Simulation summary

Q: What does HSE06 give for a nearest-neighbor V_O–V_O pair in monoclinic hafnia (P2₁/c) (charge +1, spin 1/2, on the O site with 4 Hf at a mean 2.20 Å and the O site with 3 Hf at a mean 2.08 Å, about C1 symmetry, nucleus: O with 3 Hf at 2.05 to 2.10 Å, 3.64 Å from the atom with the most spin)?
A: The oxygen-17 hyperfine interaction tensor eigenvalue closest to zero is -4.82 MHz, the intermediate-magnitude principal value of the ¹⁷O hyperfine tensor is -4.95 MHz, the ¹⁷O A-tensor eigenvalue of largest magnitude is -12.3 MHz and the core-polarization contribution to the ¹⁷O isotropic hyperfine coupling constant is 1.84 MHz.

Task: estimate the HSE06 result for Ir_Si in alpha-quartz silicon dioxide (P3₂21) (charge 0, spin 3/2, about C1 symmetry, nucleus: O with 1 Si at 1.62 Å and 1 Ir at 1.86 Å, 1.86 Å from the atom with the most spin, mean of 2 alike).
Answer: oxygen-17 hyperfine interaction tensor eigenvalue closest to zero -5.74 MHz, intermediate-magnitude principal value of the ¹⁷O hyperfine tensor 6.23 MHz, ¹⁷O A-tensor eigenvalue of largest magnitude -22.1 MHz and core-polarization contribution to the ¹⁷O isotropic hyperfine coupling constant 10.4 MHz